Calculated properties

reaction AlH(Cp)* → AlH* + (Cp)* on Al/Rh-terminated RhAl(110)
functional: r²SCAN+rVV10//rev-vdW-DF2
remark: this method puts whole depositions too far uphill
reaction energy for separately adsorbed reactants and products: 0.17 eV

single I-for-Al substitution 2.1 Å under the mixed Al–Ni termination of NiAl(110)
functional: r²SCAN+rVV10 on rescaled rev-vdW-DF2 geometries
remark: the same calculation in rev-vdW-DF2 missed its lab check on pure metals
E_f(I_Al) vs. HI(g) − 0.5 H2(g) and solid Al: 4.84 eV
ΔE_seg (this site minus the equivalent site at 4.2 Å depth): -0.33 eV